Simulation summary

[r2SCAN ΔSCF on r2SCAN+rVV10 geometries] bare Mo(110), Si atom (bonded to 3 C and Cl) of intact adsorbed SiMe3Cl, coverage 0.89 per nm² (remark: its lab check passed, but had no case like this; at best metastable, as a reacted form is lower): core-level Si 2p3/2 binding energy (from the Fermi level, calibrated to one measured line) = 101.57 eV
[transition-state theory on r2SCAN+rVV10] OH-terminated amorphous SiO2 (4.1 OH nm⁻²), reaction O-H* + Ru(tmm)(CO)3 → O-Ru(CO)3(tmm·H)* (Ru(tmm)(CO)3 = tricarbonyl(trimethylenemethane)ruthenium) at a full inhibitor layer of (dimethylamino)trimethylsilane (bound by SiMe3(NMe2) + H* → SiC3H9* + C2H7N; 2.8 per nm²), 1.45 nm² slab cell, gas phase at 10 Pa (remark: not checked against measurements; an unconfirmed saddle; one patch of a glass that a learned potential made; the product can fall back, so it assumes a further step that takes 1 s; the slab has a lower form; with estimated vibrations): log10 of the net rate per site in s⁻¹, ignoring competing reactions (150 °C) = -33.2, log10 of the net rate per site in s⁻¹, ignoring competing reactions (250 °C) = -29.6, log10 of the net rate per site in s⁻¹, ignoring competing reactions (350 °C) = -27.2
[r²SCAN] HfO2:In,Ta (12.5 and 12.5 cat%, respectively) in the monoclinic P21/c phase, fully relaxed, single Hf24In4Ta4O64 SQS (remark: not checked against measurements): shortest edge of the pseudocubic cell = 5.109 Å, middle edge of the pseudocubic cell = 5.172 Å, longest edge of the pseudocubic cell = 5.297 Å
[r2SCAN-D4//ωB97X-D3(BJ)] the gas-phase dissociative ionization e⁻ + SnCl3(NH2) → SnCl3⁺ + NH2 + 2 e⁻ (remark: not checked against measurements): thermochemical threshold energy at 0 K = 11.55 eV
[r²SCAN] a-InGaZnO4 model prepared by cooling at 3 K/ps, O atom (bonded to 1 In, 2 Ga and 1 Zn; 2.87 Å from the defect) at an O vacancy holding one H (charge +1; as H on metal; the missing O was bonded to 2 In, 1 Ga and 1 Zn; nearest metals Ga at 1.6 Å, Zn at 2.0 Å, In at 2.2 Å, In at 2.6 Å and Zn at 3.3 Å) (remark: not checked against measurements; a learned potential made the glass; without the cell's charged background, about 0.2 eV higher per unit of positive charge; with the core hole its sign may differ): initial-state O 1s binding-energy shift (relative to its element's mean in the defect-free film) = 0.94 eV, initial-state O 1s binding-energy shift (relative to the same atom without the defect) = 0.30 eV
[r2SCAN with spin–orbit coupling + Boltzmann transport with a constant relaxation time] Bi3Ba2 in Immm, #71, r2SCAN-optimized geometry with lattice parameters a < b < c (remark: the same calculation in r2SCAN missed its lab check on Hall coefficients for a constant mean free path; without dispersion, so weakly bound layers or chains may lie too far apart; a component's sign depends on the scattering that is assumed; so anisotropic that a polycrystal's value can lie far from the mean): ordinary weak-field Hall coefficient at 295 K (negative if electron-like) (field along a) = -5.87 ×10⁻¹⁰ m³/C, ordinary weak-field Hall coefficient at 295 K (negative if electron-like) (field along b) = 0.854 ×10⁻¹⁰ m³/C, ordinary weak-field Hall coefficient at 295 K (negative if electron-like) (field along c) = 8.26 ×10⁻¹⁰ m³/C, ordinary weak-field Hall coefficient at 295 K (negative if electron-like) (averaged over directions) = 1.08 ×10⁻¹⁰ m³/C
[r2SCAN+rVV10] adsorbate-free rutile-type SnO2(110), reaction Sn* + Hacnac(g) → Sn(acnac)* + H* (on O) (acnac = 4-iminopent-2-en-2-olate) at a top Sn atom (originally bonded to 5 O), 1.29 nm² supercell (remark: not checked against measurements; sensitive to the slab's thickness): reaction energy of the ligand's uptake = -3.12 eV
[r2SCAN+rVV10] GeH4 adsorbed on Ru(0001), with a quarter layer of O in hcp hollows (2×2), coverage 0.99 per nm², reacted: split into GeH3 (on Ru) and H (on Ru), 1 Ge-H bond opened: shortest bond from adsorbate Ge to surface Ru = 2.50 Å, shortest bond from adsorbate H to surface Ru = 1.71 Å
[r2SCAN+rVV10] 8-cation-layer CeO2(110) slab (fluorite, Fm-3m) in vacuum, each face with 2 extra O in peroxide form per 42 Å² surface cell (remark: not checked against measurements; rough): energy of a triplet state above the singlet = 1.6 eV
[r2SCAN+rVV10] amorphous SiCN:H with a hydrogen content of 21 at.% (simulation cell Si46N32C26H28), one Kr atom, at the bottleneck window of one cell, a ring made up of 8 Si, 4 C and 4 N, centered 1.57 Å from the nearest atom of the guest-free glass, shortest contact r(Kr···H) = 2.20 Å (remark: the glass is a bond-switching model): length of the hop over the barrier = 5.7 Å, largest net move of an atom of the glass in the hop over the barrier = 1.0 Å, barrier of that single hop from its shallower side (at coarser settings) = 0.19 eV, barrier of that single hop from its deeper side (at coarser settings) = 3.03 eV
[r2SCAN+rVV10] (100) face of MgO with no preadsorbed species, etch step *MgF + HF(g) → *MgF-F + H (on 1 O) (HF splitting its H-F bond; once the site has reacted with 1 HF), cell area 1.41 nm² (remark: not checked against measurements; other bonds change too; the product isn't quite the equation's): reaction energy (from the separated reactants to the product) = -1.08 eV
[PBE0-D3(BJ)/SMD//B3LYP-D4] hydrolysis of the Si–Br bond in SiH(SiH3)2–Br (a cluster model of halogen-etched silicon) in aqueous solution, associative reaction in pure water with 3 more waters included explicitly (remark: this method missed its lab check; rough, as its top isn't a saddle): Gibbs energy barrier at 25 °C (largest rise from the reactants or any minimum reached first) = 23.3 kJ/mol, log10 of the Eyring rate per bond in s⁻¹ (25 °C, in pure water) = 8.7